Calculated properties

| formula | case | method | remark | transition level above valence band of monolayer WS2 (0/-1) [eV] | transition level below conduction band of monolayer WS2 (0/-1) [eV] | transition level above valence band of amorphous HfO2 (0/-1) [eV] | transition level below conduction band of amorphous HfO2 (0/-1) [eV] |
|---|---|---|---|---|---|---|---|
| O DB with three Hf back bonds near the amorphous HfO2/monolayer WS2 interface | 1.9 Å deep in a-HfO2, measured from interface 1 | HSE06+D3(BJ) | one site in one model; one charge is only metastable; the glass itself may hold the carrier; this method missed its lab check | -0.64 | 2.70 | 0.64 | 4.92 |